Relaxed structures from a DFT study of vanadium (V, which isn't a vacancy) on Zr's site in ZrO2 (P21/c)

They can include metastable forms and reference structures, such as a clean host or a free molecule. Learned potentials proposed many of the starting structures, and made any amorphous part.

A periodic cell (O96VZr47, charge -2, net moment 3 μB), relaxed in HSE06:
144
Lattice="-4.2917 -10.4497 -5.2508 4.2917 -10.4497 5.2508 -11.1685 5.2249 5.2802" pbc="T T T"
Zr -3.399 -10.252 -3.745
O -4.96 -9.115 -2.72
O -4.515 -11.773 -2.455
O -4.491 -6.582 -2.5
O -2.617 -14.767 -1.836
O -7.783 -9.551 -1.813
O -2.614 -9.554 -1.834
O -2.624 -4.353 -1.832
Zr -6.07 -10.673 -1.503
Zr -6.042 -5.437 -1.524
Zr -3.825 -13.282 -1.101
Zr -8.966 -8.055 -1.082
Zr -3.813 -8.072 -1.1
O -2.103 -17.385 -0.782
O -7.271 -12.165 -0.769
O -2.117 -12.159 -0.784
O -2.104 -6.952 -0.792
O -12.39 -6.948 -0.775
O -7.25 -6.937 -0.78
O -0.2 -19.622 -0.064
O -5.386 -14.395 -0.121
O -0.233 -14.406 -0.13
O -10.521 -9.184 -0.107
O -5.388 -9.179 -0.105
O -0.224 -9.181 -0.125
O -10.521 -3.962 -0.107
O -0.224 -3.979 -0.128
O -5.377 -3.948 -0.113
O -10.07 -6.496 0.148
O -4.922 -6.49 0.128
O -4.943 -11.719 0.153
O -3.053 -13.96 0.794
O -8.201 -8.729 0.816
O -3.063 -8.737 0.799
O -13.318 -3.548 0.81
O -8.201 -3.504 0.814
O -3.044 -3.512 0.803
Zr -1.32 -18.102 1.092
Zr -6.507 -12.851 1.119
Zr -1.337 -12.84 1.106
Zr -11.652 -7.619 1.12
Zr -6.488 -7.611 1.111
Zr -1.344 -7.617 1.105
Zr -11.654 -2.396 1.118
Zr -6.483 -2.387 1.109
Zr -1.326 -2.339 1.06
Zr -4.232 -15.457 1.536
Zr 0.906 -15.454 1.522
Zr -4.255 -10.23 1.545
Zr 0.923 -10.219 1.547
Zr -9.399 -5.003 1.547
Zr -4.245 -4.988 1.522
Zr 0.908 -4.988 1.516
Zr -4.244 0.231 1.534
Zr -9.403 -10.229 1.552
O -2.526 -16.566 1.842
O -2.553 -11.358 1.847
O -7.682 -6.112 1.841
O -2.539 -6.118 1.836
O -7.69 -0.888 1.842
O -7.69 -11.346 1.854
O -12.814 -6.125 1.873
O -2.546 -0.886 1.859
O -5.799 -14.331 2.515
O -0.653 -14.336 2.492
O -10.958 -9.099 2.526
O -5.818 -9.105 2.519
O -0.732 -9.103 2.493
O -10.956 -3.881 2.527
O -5.811 -3.881 2.513
O -0.65 -3.873 2.501
O -5.814 1.352 2.514
O -0.217 -11.789 2.75
O -5.348 -17.017 2.77
O -10.511 -11.773 2.784
O -5.368 -11.795 2.777
O -10.493 -6.564 2.78
O -5.357 -6.57 2.755
O -0.211 -6.564 2.75
O -10.509 -1.343 2.777
O -5.368 -1.342 2.767
O -8.619 -14.779 3.436
O -3.472 -14.775 3.434
O -8.636 -9.56 3.44
O -3.496 -9.563 3.435
O 1.579 -9.515 3.398
O -8.631 -4.332 3.44
O -3.484 -4.326 3.425
O -8.641 0.911 3.428
Zr -6.924 -15.9 3.741
Zr -1.765 -10.665 3.73
Zr -6.922 -5.455 3.744
Zr -1.77 -5.44 3.727
Zr -6.942 -0.209 3.738
Zr -12.079 -10.678 3.759
Zr -6.936 -10.685 3.76
Zr -12.075 -5.452 3.756
Zr -12.072 -0.226 3.756
Zr 0.474 -8.069 4.144
Zr -9.868 -13.333 4.189
Zr -4.672 -13.283 4.17
Zr 0.554 -13.244 4.166
Zr -9.826 -8.058 4.18
Zr -4.686 -8.061 4.167
Zr -9.828 -2.836 4.179
Zr -4.684 -2.84 4.174
Zr -9.877 2.449 4.175
O -8.129 -12.172 4.486
O -2.967 -12.163 4.474
O 2.217 -12.186 4.467
O -8.103 -6.965 4.455
O -2.967 -6.943 4.459
O -8.121 -1.708 4.473
O -6.238 -9.192 5.149
O -1.103 -9.176 5.138
O -6.248 -3.961 5.139
O -10.939 -11.717 5.405
O -5.79 -11.725 5.401
O -0.636 -11.707 5.387
O -10.957 -6.504 5.398
O -5.788 -6.494 5.373
O -0.654 -6.471 5.391
O -10.941 -1.278 5.406
O -5.792 -1.27 5.4
O -10.797 3.828 5.548
O -9.066 -8.749 6.064
O -3.915 -8.724 6.057
O 1.222 -8.714 6.066
O -9.06 -3.498 6.058
O -3.917 -3.514 6.057
O -9.024 1.674 6.057
Zr -7.357 -7.592 6.403
Zr -2.203 -7.605 6.362
Zr -7.35 -2.384 6.385
Zr -5.114 -10.214 6.806
Zr -5.143 -5.022 6.824
O -8.582 -6.143 7.024
O -8.553 -11.361 7.112
O -3.378 -6.106 7.093
O -8.557 -0.904 7.122
O -6.697 -9.116 7.781
O -6.648 -3.829 7.755
O -6.144 -6.587 7.978
V -7.846 -5.351 8.811

A periodic cell (O96VZr47, net moment 1 μB), relaxed in HSE06:
144
Lattice="-4.2917 -10.4497 -5.2508 4.2917 -10.4497 5.2508 -11.1685 5.2249 5.2802" pbc="T T T"
Zr -3.383 -10.23 -3.728
O -4.946 -9.104 -2.759
O -4.508 -11.788 -2.497
O -4.491 -6.564 -2.502
O -2.606 -9.534 -1.851
O -2.606 -14.759 -1.848
O -7.795 -9.533 -1.841
O -2.61 -4.32 -1.841
Zr -6.089 -10.668 -1.54
Zr -6.06 -5.443 -1.519
Zr -3.812 -13.289 -1.086
Zr -3.815 -8.058 -1.102
Zr -8.984 -8.028 -1.12
O -2.131 -17.363 -0.772
O -7.268 -12.167 -0.778
O -2.112 -12.154 -0.781
O -12.404 -6.929 -0.771
O -7.241 -6.935 -0.771
O -2.108 -6.925 -0.777
O -0.214 -19.629 -0.147
O -5.374 -14.424 -0.111
O -0.219 -14.412 -0.128
O -10.532 -9.175 -0.118
O -5.379 -9.182 -0.13
O -0.218 -9.178 -0.126
O -10.515 -3.968 -0.103
O -0.224 -3.953 -0.124
O -5.377 -3.95 -0.114
O -4.939 -11.728 0.131
O -4.916 -6.493 0.137
O -10.093 -6.501 0.197
O -3.05 -13.976 0.788
O -8.2 -8.738 0.796
O -3.042 -8.747 0.78
O -13.331 -3.542 0.78
O -8.193 -3.511 0.806
O -3.043 -3.522 0.797
Zr -1.339 -18.059 1.094
Zr -6.485 -12.846 1.115
Zr -1.353 -12.849 1.107
Zr -11.65 -7.617 1.136
Zr -6.498 -7.618 1.098
Zr -1.344 -7.614 1.108
Zr -11.643 -2.39 1.126
Zr -6.485 -2.381 1.113
Zr -1.356 -2.371 1.115
Zr 0.909 -15.457 1.523
Zr -9.39 -10.219 1.532
Zr -4.244 -10.235 1.519
Zr 0.906 -10.221 1.527
Zr -4.238 -5.006 1.537
Zr 0.903 -4.992 1.53
Zr -4.308 0.292 1.523
Zr -4.275 -15.498 1.553
Zr -9.389 -4.997 1.559
O -2.534 -16.579 1.849
O -2.543 -11.356 1.84
O -2.56 -0.889 1.839
O -7.696 -11.37 1.854
O -2.548 -6.15 1.879
O -12.848 -6.134 1.875
O -7.685 -6.122 1.86
O -7.695 -0.896 1.851
O -5.818 -14.323 2.516
O -0.645 -14.331 2.503
O -10.953 -9.109 2.52
O -5.822 -9.119 2.503
O -0.657 -9.101 2.497
O -10.954 -3.872 2.528
O -5.797 -3.873 2.519
O -0.666 -3.884 2.516
O -5.84 1.459 2.46
O -10.515 -11.806 2.772
O -5.357 -11.792 2.762
O -0.208 -11.789 2.759
O -10.514 -6.564 2.797
O -5.358 -6.577 2.765
O -0.209 -6.555 2.783
O -10.503 -1.328 2.776
O -5.369 -1.315 2.762
O -5.242 -16.874 2.919
O -8.595 -14.819 3.368
O -3.445 -14.735 3.414
O -8.624 -9.554 3.432
O -3.487 -9.548 3.402
O 1.675 -9.538 3.411
O -8.62 -4.318 3.441
O -3.481 -4.346 3.439
O -8.637 0.911 3.418
Zr -6.925 -10.686 3.737
Zr -1.769 -10.667 3.737
Zr -6.92 -5.452 3.742
Zr -6.917 -0.185 3.727
Zr -6.856 -15.91 3.785
Zr -12.077 -10.683 3.755
Zr -12.076 -5.448 3.763
Zr -1.759 -5.447 3.758
Zr -12.076 -0.216 3.759
Zr -4.705 -8.089 4.134
Zr -9.806 -13.312 4.153
Zr -4.658 -13.284 4.159
Zr 0.473 -13.281 4.156
Zr -9.829 -8.064 4.178
Zr 0.441 -8.059 4.182
Zr -9.821 -2.825 4.18
Zr -4.677 -2.83 4.158
Zr -9.826 2.399 4.177
O -8.114 -12.182 4.474
O 2.184 -12.161 4.465
O -2.975 -12.145 4.484
O -2.969 -6.99 4.504
O -8.108 -6.942 4.486
O -8.115 -1.689 4.485
O -6.215 -9.186 5.146
O -1.109 -9.188 5.108
O -6.233 -3.962 5.15
O -10.934 -11.732 5.396
O -5.795 -11.723 5.399
O -0.64 -11.715 5.386
O -0.735 -6.55 5.446
O -10.944 -6.499 5.414
O -5.768 -6.504 5.398
O -10.944 -1.27 5.416
O -5.779 -1.272 5.392
O -10.947 3.957 5.404
O -3.843 -8.748 6.018
O 1.252 -8.742 6.03
O -3.884 -3.566 6.036
O -9.051 -8.745 6.061
O -9.052 -3.511 6.059
O -9.06 1.708 6.055
V -2.411 -7.568 6.21
Zr -7.355 -7.615 6.38
Zr -7.355 -2.372 6.367
Zr -5.096 -10.232 6.799
Zr -5.125 -4.998 6.776
O -3.269 -6.295 7.033
O -8.552 -11.362 7.115
O -8.547 -6.125 7.115
O -8.557 -0.9 7.118
O -6.67 -9.101 7.77
O -6.647 -3.894 7.752
O -6.204 -6.562 8.018
Zr -7.798 -5.446 9.005

A periodic cell (O96VZr47, charge +2, net moment 1 μB), relaxed in HSE06:
144
Lattice="-4.2917 -10.4497 -5.2508 4.2917 -10.4497 5.2508 -11.1685 5.2249 5.2802" pbc="T T T"
Zr -3.337 -10.222 -3.667
O -4.93 -9.081 -2.81
O -4.502 -11.795 -2.454
O -4.513 -6.531 -2.473
O -7.752 -9.535 -1.851
O -2.59 -4.249 -1.865
O -2.624 -14.793 -1.825
O -2.608 -9.539 -1.819
Zr -6.068 -10.673 -1.504
Zr -6.083 -5.446 -1.491
Zr -3.802 -13.29 -1.067
Zr -8.971 -8.063 -1.085
Zr -3.815 -8.04 -1.091
O -2.107 -17.432 -0.801
O -2.091 -12.173 -0.78
O -7.261 -12.149 -0.77
O -12.399 -6.952 -0.771
O -7.262 -6.938 -0.774
O -2.119 -6.903 -0.775
O -5.375 -14.421 -0.103
O -0.208 -14.445 -0.116
O -10.538 -9.18 -0.101
O -5.362 -9.177 -0.133
O -0.234 -9.176 -0.124
O -10.547 -3.956 -0.101
O -5.358 -3.946 -0.134
O -0.241 -3.947 -0.135
O -10.076 -6.498 0.144
O -4.927 -11.724 0.154
O -4.938 -6.486 0.151
O -3.019 -3.468 0.721
O -3.041 -13.963 0.811
O -8.196 -8.749 0.793
O -3.036 -8.726 0.797
O -13.449 -3.494 0.791
O -8.195 -3.516 0.797
Zr -1.412 -18.018 1.146
Zr -6.505 -12.835 1.12
Zr -1.341 -12.839 1.104
Zr -11.628 -7.62 1.123
Zr -6.5 -7.615 1.125
Zr -1.34 -7.6 1.103
Zr -11.674 -2.396 1.108
Zr -6.498 -2.384 1.115
Zr -1.337 -2.438 1.194
Zr 0.904 -15.465 1.523
Zr -4.277 -15.436 1.545
Zr -9.403 -10.23 1.543
Zr -4.239 -10.223 1.535
Zr 0.889 -10.216 1.466
Zr -9.402 -5 1.543
Zr -4.243 -4.996 1.535
Zr 0.914 -5.008 1.523
Zr -4.246 0.213 1.538
O -2.499 -11.332 1.843
O -2.538 -6.108 1.841
O -7.688 -0.904 1.843
O -2.53 -0.927 1.836
O -2.56 -16.576 1.856
O -7.697 -11.354 1.859
O -12.819 -6.115 1.887
O -7.694 -6.131 1.862
O -5.818 -14.328 2.518
O -0.663 -14.318 2.52
O -10.971 -9.11 2.527
O -5.8 -9.106 2.512
O -0.559 -9.097 2.533
O -10.982 -3.878 2.517
O -5.802 -3.88 2.496
O -0.659 -3.877 2.518
O -5.807 1.341 2.518
O -5.363 -17.012 2.755
O -10.513 -11.782 2.774
O -5.355 -11.787 2.773
O -0.147 -11.78 2.76
O -10.501 -6.571 2.778
O -5.354 -6.552 2.782
O -0.22 -6.553 2.758
O -10.532 -1.335 2.765
O -5.353 -1.338 2.752
O -8.615 -14.764 3.413
O -3.487 -14.77 3.421
O 1.833 -9.592 3.417
O -8.627 -9.543 3.433
O -3.458 -9.536 3.42
O -8.644 -4.323 3.432
O -3.453 -4.284 3.383
O -8.627 0.885 3.427
Zr -6.925 -15.908 3.743
Zr -12.074 -10.683 3.746
Zr -6.933 -10.683 3.743
Zr -1.769 -10.671 3.741
Zr -6.935 -5.446 3.75
Zr -1.788 -5.447 3.741
Zr -6.916 -0.224 3.739
Zr -12.056 -5.451 3.76
Zr -12.075 -0.211 3.754
Zr -9.844 -13.334 4.122
Zr 0.422 -13.304 4.122
Zr -9.809 2.376 4.133
Zr -4.686 -13.283 4.169
Zr -9.817 -8.068 4.175
Zr -4.681 -8.063 4.167
Zr 0.438 -8.011 4.188
Zr -9.829 -2.82 4.159
Zr -4.681 -2.833 4.161
O 2.451 -11.942 4.418
O -8.148 -12.189 4.462
O -2.956 -12.161 4.47
O -8.131 -6.921 4.516
O -2.975 -6.923 4.487
O -8.123 -1.715 4.463
O -11.368 -14.934 4.913
O -6.249 -9.181 5.144
O -1.09 -9.187 5.139
O -6.242 -3.957 5.12
O -10.985 -11.818 5.412
O -5.818 -11.73 5.395
O -0.602 -11.73 5.367
O -10.933 -6.489 5.406
O -5.8 -6.51 5.443
O -0.619 -6.522 5.377
O -10.947 -1.265 5.402
O -5.788 -1.269 5.385
O -10.7 3.754 5.634
O -3.911 -8.751 6.049
O 1.252 -8.762 6.011
O -3.909 -3.533 6.036
O -9.069 -8.716 6.081
O -9.08 -3.499 6.066
O -9.091 1.743 6.068
Zr -7.35 -7.624 6.392
Zr -2.224 -7.621 6.378
Zr -7.353 -2.384 6.358
Zr -5.108 -10.243 6.782
Zr -5.134 -4.992 6.806
O -8.573 -11.349 7.112
O -3.434 -6.156 7.126
O -8.513 -6.04 7.135
O -8.553 -0.886 7.102
O -6.671 -3.84 7.722
O -6.649 -9.094 7.762
O -6.354 -6.498 8.156
V -7.985 -5.433 8.861

A periodic cell (O96VZr47, charge +1), relaxed in HSE06:
144
Lattice="-4.2917 -10.4497 -5.2508 4.2917 -10.4497 5.2508 -11.1685 5.2249 5.2802" pbc="T T T"
Zr -3.374 -10.315 -3.742
O -4.929 -9.11 -2.83
O -4.503 -6.551 -2.483
O -4.513 -11.788 -2.409
O -7.752 -9.528 -1.854
O -2.586 -4.253 -1.869
O -2.605 -14.784 -1.827
O -2.616 -9.565 -1.846
Zr -6.069 -10.672 -1.5
Zr -6.069 -5.455 -1.499
Zr -3.799 -13.297 -1.062
Zr -8.964 -8.061 -1.085
Zr -3.796 -8.072 -1.121
O -2.112 -17.417 -0.791
O -2.093 -12.174 -0.771
O -7.267 -12.141 -0.759
O -7.258 -6.934 -0.769
O -2.113 -6.916 -0.784
O -12.428 -6.923 -0.744
O -5.371 -14.424 -0.1
O -0.204 -14.436 -0.116
O -10.519 -9.176 -0.107
O -5.356 -9.173 -0.14
O -0.235 -9.178 -0.133
O -10.545 -3.962 -0.104
O -0.241 -3.984 -0.114
O -5.357 -3.939 -0.142
O -10.077 -6.503 0.141
O -4.93 -6.478 0.145
O -4.931 -11.727 0.175
O -3.004 -3.467 0.702
O -3.033 -13.973 0.813
O -8.18 -8.753 0.793
O -3.028 -8.74 0.783
O -13.451 -3.539 0.771
O -8.195 -3.518 0.796
Zr -1.386 -18.047 1.127
Zr -6.502 -12.838 1.126
Zr -1.335 -12.839 1.107
Zr -11.633 -7.635 1.122
Zr -6.485 -7.608 1.121
Zr -1.338 -7.605 1.1
Zr -11.694 -2.407 1.101
Zr -6.503 -2.375 1.116
Zr -1.267 -2.406 1.189
Zr 0.907 -15.461 1.519
Zr -4.263 -15.448 1.549
Zr -9.393 -10.23 1.544
Zr -4.238 -10.223 1.536
Zr 0.896 -10.213 1.465
Zr -9.405 -5.005 1.541
Zr -4.221 -4.972 1.514
Zr 0.933 -5.013 1.523
Zr -4.237 0.209 1.539
O -2.508 -11.34 1.849
O -2.532 -6.11 1.836
O -7.701 -0.896 1.845
O -2.526 -0.921 1.842
O -2.55 -16.596 1.857
O -7.695 -11.362 1.87
O -12.816 -6.142 1.887
O -7.693 -6.134 1.859
O -5.811 -14.331 2.52
O -0.655 -14.325 2.516
O -10.956 -9.114 2.531
O -5.796 -9.106 2.513
O -0.567 -9.1 2.524
O -10.98 -3.88 2.512
O -5.792 -3.874 2.483
O -0.632 -3.875 2.527
O -5.805 1.345 2.512
O -5.363 -17.011 2.758
O -10.505 -11.771 2.774
O -5.356 -11.788 2.786
O -0.159 -11.78 2.759
O -10.494 -6.571 2.78
O -5.353 -6.552 2.783
O -0.22 -6.559 2.763
O -10.538 -1.328 2.771
O -5.364 -1.33 2.753
O -8.61 -14.758 3.401
O -3.478 -14.774 3.423
O 1.829 -9.571 3.387
O -8.616 -9.537 3.436
O -3.452 -9.527 3.413
O -8.635 -4.315 3.418
O -3.442 -4.273 3.372
O -8.636 0.921 3.422
Zr -6.931 -15.912 3.745
Zr -1.767 -10.671 3.74
Zr -12.071 -5.452 3.748
Zr -6.93 -5.445 3.742
Zr -1.781 -5.444 3.736
Zr -6.942 -0.2 3.736
Zr -12.065 -10.686 3.751
Zr -6.932 -10.689 3.759
Zr -12.073 -0.217 3.759
Zr -9.863 -13.341 4.116
Zr 0.437 -13.3 4.13
Zr -4.685 -13.286 4.173
Zr -9.813 -8.063 4.174
Zr -4.683 -8.062 4.17
Zr 0.451 -8.019 4.181
Zr -9.832 -2.822 4.155
Zr -4.679 -2.826 4.151
Zr -9.864 2.428 4.216
O 2.371 -11.908 4.395
O -8.153 -12.186 4.472
O -2.962 -12.155 4.473
O -8.13 -6.909 4.52
O -2.979 -6.912 4.487
O -8.132 -1.7 4.463
O -11.437 -14.77 4.89
O -1.087 -9.185 5.131
O -6.233 -3.956 5.1
O -6.248 -9.178 5.155
O -10.976 -11.799 5.407
O -5.824 -11.732 5.406
O -0.61 -11.727 5.37
O -10.934 -6.492 5.406
O -5.798 -6.509 5.449
O -0.618 -6.523 5.379
O -10.942 -1.283 5.407
O -5.79 -1.265 5.385
O -10.791 3.717 5.648
O -3.902 -8.755 6.036
O 1.251 -8.765 6.006
O -9.071 -3.508 6.042
O -3.901 -3.538 6.023
O -9.008 1.64 6.047
O -9.065 -8.714 6.081
Zr -7.359 -7.6 6.409
Zr -2.22 -7.621 6.374
Zr -7.35 -2.379 6.351
Zr -5.118 -10.218 6.804
Zr -5.128 -4.984 6.797
O -8.577 -11.357 7.112
O -3.436 -6.166 7.133
O -8.524 -6.034 7.138
O -8.56 -0.928 7.132
O -6.644 -3.821 7.69
O -6.664 -9.061 7.786
O -6.387 -6.452 8.164
V -7.979 -5.423 8.901

A periodic cell (O96VZr47, net moment 1 μB), relaxed in HSE06:
144
Lattice="-4.2917 -10.4497 -5.2508 4.2917 -10.4497 5.2508 -11.1685 5.2249 5.2802" pbc="T T T"
Zr -3.399 -10.262 -3.76
O -4.947 -9.114 -2.759
O -4.484 -6.567 -2.499
O -4.508 -11.788 -2.443
O -2.59 -4.273 -1.857
O -2.608 -14.778 -1.835
O -2.614 -9.551 -1.845
O -7.764 -9.547 -1.838
Zr -6.065 -10.674 -1.504
Zr -6.059 -5.467 -1.524
Zr -3.805 -13.292 -1.081
Zr -8.965 -8.065 -1.087
Zr -3.804 -8.07 -1.109
O -2.109 -17.391 -0.791
O -7.265 -12.157 -0.765
O -2.1 -12.167 -0.781
O -12.412 -6.936 -0.761
O -7.256 -6.94 -0.774
O -2.111 -6.919 -0.788
O -0.255 -19.749 -0.184
O -5.37 -14.418 -0.114
O -0.211 -14.415 -0.124
O -10.521 -9.184 -0.11
O -5.369 -9.18 -0.119
O -0.236 -9.169 -0.138
O -10.529 -3.961 -0.112
O -0.233 -3.966 -0.125
O -5.352 -3.944 -0.142
O -10.075 -6.501 0.139
O -4.927 -6.483 0.136
O -4.932 -11.727 0.158
O -3.009 -3.469 0.725
O -3.034 -13.971 0.8
O -8.188 -8.749 0.799
O -3.04 -8.736 0.791
O -13.379 -3.533 0.798
O -8.187 -3.522 0.793
Zr -1.33 -18.103 1.085
Zr -6.501 -12.85 1.121
Zr -1.334 -12.837 1.1
Zr -11.643 -7.623 1.121
Zr -6.485 -7.612 1.117
Zr -1.34 -7.603 1.095
Zr -11.673 -2.397 1.101
Zr -6.492 -2.384 1.112
Zr -1.27 -2.379 1.144
Zr -4.235 -15.466 1.536
Zr 0.909 -15.458 1.515
Zr -9.397 -10.234 1.545
Zr -4.246 -10.227 1.537
Zr 0.88 -10.199 1.49
Zr -9.4 -5.005 1.538
Zr -4.221 -4.974 1.513
Zr 0.927 -5.005 1.518
Zr -4.237 0.214 1.534
O -2.528 -16.6 1.843
O -2.523 -11.346 1.843
O -2.529 -6.107 1.831
O -7.693 -0.902 1.846
O -2.525 -0.91 1.838
O -7.693 -11.36 1.863
O -12.824 -6.13 1.869
O -7.693 -6.137 1.859
O -5.801 -14.34 2.511
O -0.647 -14.326 2.508
O -10.957 -9.114 2.525
O -5.802 -9.105 2.516
O -0.63 -9.102 2.503
O -10.963 -3.882 2.512
O -5.795 -3.88 2.492
O -0.637 -3.871 2.507
O -5.805 1.343 2.507
O -5.357 -17.018 2.758
O -10.515 -11.799 2.772
O -5.359 -11.796 2.775
O -0.182 -11.785 2.754
O -10.498 -6.57 2.775
O -5.351 -6.558 2.769
O -0.211 -6.566 2.755
O -10.522 -1.335 2.769
O -5.361 -1.34 2.759
O -8.624 -14.772 3.418
O -3.467 -14.781 3.419
O -8.625 -9.542 3.438
O -3.468 -9.544 3.419
O 1.742 -9.539 3.374
O -8.624 -4.316 3.417
O -3.453 -4.294 3.388
O -8.634 0.913 3.424
Zr -6.927 -15.906 3.738
Zr -12.067 -10.682 3.75
Zr -1.769 -10.671 3.736
Zr -12.081 -5.447 3.737
Zr -6.923 -5.449 3.74
Zr -1.769 -5.45 3.733
Zr -6.937 -0.211 3.74
Zr -6.939 -10.697 3.757
Zr -12.068 -0.218 3.753
Zr 0.462 -13.29 4.132
Zr -9.892 -13.356 4.16
Zr -4.675 -13.292 4.162
Zr -9.819 -8.057 4.175
Zr -4.68 -8.063 4.164
Zr 0.489 -8.056 4.156
Zr -9.827 -2.829 4.157
Zr -4.677 -2.835 4.163
Zr -9.86 2.434 4.192
O 2.318 -11.991 4.389
O -8.144 -12.177 4.482
O -2.959 -12.162 4.471
O -8.127 -6.913 4.514
O -2.972 -6.925 4.472
O -8.125 -1.707 4.473
O -1.083 -9.187 5.125
O -6.24 -3.962 5.125
O -6.249 -9.179 5.153
O -10.951 -11.749 5.401
O -5.799 -11.728 5.396
O -0.614 -11.725 5.374
O -10.941 -6.486 5.403
O -5.79 -6.509 5.419
O -0.628 -6.51 5.38
O -10.94 -1.272 5.4
O -5.79 -1.274 5.394
O -10.824 3.807 5.56
O -3.902 -8.749 6.038
O 1.242 -8.748 6.025
O -9.069 -3.514 6.038
O -3.91 -3.534 6.043
O -9.064 -8.716 6.078
O -9.027 1.669 6.052
Zr -7.342 -7.616 6.395
Zr -2.205 -7.617 6.364
Zr -7.351 -2.396 6.371
Zr -5.108 -10.223 6.8
Zr -5.14 -5.005 6.817
O -8.559 -11.346 7.112
O -3.421 -6.153 7.118
O -8.551 -6.072 7.139
O -8.557 -0.919 7.121
O -6.691 -3.876 7.742
O -6.667 -9.09 7.778
O -6.319 -6.515 8.084
V -7.994 -5.494 8.845

A periodic cell (O96VZr47, charge -1, net moment 2 μB), relaxed in HSE06:
144
Lattice="-4.2917 -10.4497 -5.2508 4.2917 -10.4497 5.2508 -11.1685 5.2249 5.2802" pbc="T T T"
Zr -3.38 -10.224 -3.729
O -4.943 -9.103 -2.752
O -4.5 -11.787 -2.495
O -4.494 -6.566 -2.497
O -2.614 -14.776 -1.836
O -7.77 -9.537 -1.834
O -2.611 -9.543 -1.838
O -2.613 -4.322 -1.842
Zr -6.073 -10.671 -1.529
Zr -6.07 -5.449 -1.52
Zr -3.818 -13.291 -1.093
Zr -8.991 -8.05 -1.12
Zr -3.815 -8.058 -1.097
O -2.108 -17.387 -0.788
O -7.26 -12.159 -0.778
O -2.11 -12.162 -0.789
O -12.425 -6.94 -0.754
O -7.256 -6.941 -0.785
O -2.11 -6.927 -0.781
O -0.219 -19.628 -0.132
O -5.385 -14.412 -0.116
O -0.226 -14.408 -0.128
O -10.539 -9.176 -0.103
O -5.377 -9.18 -0.122
O -0.223 -9.178 -0.127
O -10.526 -3.96 -0.114
O -5.378 -3.957 -0.12
O -0.226 -3.957 -0.129
O -4.929 -11.72 0.133
O -10.083 -6.503 0.135
O -4.928 -6.497 0.137
O -3.056 -13.969 0.792
O -8.203 -8.739 0.795
O -3.044 -8.741 0.788
O -13.348 -3.513 0.808
O -8.198 -3.516 0.801
O -3.046 -3.52 0.793
Zr -1.34 -18.062 1.097
Zr -6.49 -12.838 1.114
Zr -1.355 -12.844 1.105
Zr -11.648 -7.615 1.121
Zr -6.498 -7.62 1.11
Zr -1.339 -7.611 1.105
Zr -11.634 -2.388 1.116
Zr -6.491 -2.388 1.111
Zr -1.349 -2.378 1.11
Zr -4.277 -15.494 1.526
Zr 0.908 -15.453 1.523
Zr -9.393 -10.221 1.539
Zr -4.247 -10.224 1.534
Zr 0.905 -10.222 1.53
Zr -9.402 -5.003 1.532
Zr -4.245 -5.007 1.54
Zr 0.905 -5.001 1.528
Zr -4.286 0.263 1.534
O -2.529 -16.571 1.836
O -2.54 -11.349 1.844
O -7.691 -6.127 1.85
O -2.549 -0.897 1.843
O -7.685 -11.345 1.853
O -12.846 -6.125 1.869
O -2.549 -6.145 1.867
O -7.687 -0.904 1.852
O -5.81 -14.328 2.506
O -0.654 -14.33 2.502
O -10.961 -9.108 2.524
O -5.809 -9.109 2.51
O -0.663 -9.103 2.506
O -10.962 -3.886 2.518
O -5.809 -3.882 2.508
O -0.654 -3.876 2.505
O -5.824 1.359 2.519
O -5.333 -17.005 2.751
O -10.508 -11.796 2.772
O -5.356 -11.792 2.763
O -0.21 -11.791 2.758
O -10.513 -6.568 2.772
O -5.357 -6.566 2.772
O -0.208 -6.564 2.754
O -10.514 -1.349 2.774
O -5.359 -1.34 2.763
O -8.621 -14.781 3.429
O -3.48 -14.78 3.423
O -8.627 -9.546 3.434
O -3.475 -9.544 3.421
O 1.669 -9.548 3.414
O -8.631 -4.326 3.426
O -3.481 -4.326 3.428
O -8.645 0.888 3.446
Zr -6.919 -15.938 3.7
Zr -6.912 -10.665 3.743
Zr -1.77 -10.666 3.746
Zr -6.921 -5.449 3.744
Zr -12.069 -0.223 3.746
Zr -6.914 -0.201 3.733
Zr -12.078 -10.681 3.751
Zr -1.775 -5.469 3.765
Zr -12.075 -5.447 3.755
Zr -9.82 -13.294 4.163
Zr -4.678 -13.295 4.158
Zr 0.477 -13.284 4.154
Zr -9.832 -8.061 4.175
Zr -4.644 -8.05 4.199
Zr 0.447 -8.052 4.178
Zr -9.819 -2.832 4.17
Zr -4.678 -2.834 4.161
Zr -9.833 2.39 4.174
O -8.115 -12.161 4.477
O -2.97 -12.162 4.473
O 2.185 -12.163 4.463
O -8.128 -6.933 4.485
O -2.967 -6.921 4.529
O -8.112 -1.716 4.48
O -6.229 -9.172 5.144
O -1.098 -9.181 5.14
O -6.235 -3.956 5.133
O -10.939 -11.721 5.401
O -5.784 -11.71 5.392
O -0.639 -11.718 5.386
O -10.949 -6.495 5.406
O -5.799 -6.496 5.397
O -0.635 -6.517 5.378
O -10.943 -1.27 5.406
O -5.784 -1.263 5.393
O -10.948 3.959 5.408
O 1.254 -8.741 6.041
O -9.061 -8.741 6.061
O -3.879 -8.724 6.067
O -9.058 -3.516 6.062
O -3.908 -3.503 6.053
O -9.066 1.713 6.071
V -2.21 -7.62 6.294
Zr -7.354 -7.612 6.376
Zr -7.343 -2.397 6.37
Zr -5.073 -10.195 6.784
Zr -5.056 -5.035 6.795
O -8.553 -11.354 7.111
O -8.56 -6.127 7.114
O -3.387 -6.148 7.102
O -8.55 -0.903 7.111
O -6.671 -9.106 7.769
O -6.663 -3.888 7.771
O -6.229 -6.571 8.028
Zr -7.789 -5.438 8.999
